DFT results

1. amorphous InGaZnO4 (cooled at 3 K/ps), O atom (bonded to 2 In, 1 Ga and 1 Zn; 3.86 Å from the defect) (the higher in coupling of 2 such) at interstitial H (charge +1; as a hydroxyl; nearest metals Ga at 2.3 Å, Ga at 2.4 Å, In at 2.6 Å, Ga at 3.0 Å and Ga at 3.0 Å): HSE06 on r2SCAN geometries (remark: such values missed their lab check; a learned potential made the glass; the sign means little, as η is near 1) oxygen-17 quadrupolar coupling C_Q 2.65 MHz